DFT results

Crystal; Space group; System; Method; Computed direct band gap [eV]
Ba2S3Sr; P-3m1; (10-10) surface plane, 7.6-Å-thick slab; HLE17; 3.181
pyrite-type GeN2; Pa-3; -; N12; 3.167
Sn2GeSi; Pm; (010) surface, 14.8 Å film, hydrogen-capped; DFT-LDA; 0.587
NaPSe3; P-1; (100) surface plane, 17.6-Å-thick slab; SG4; 1.369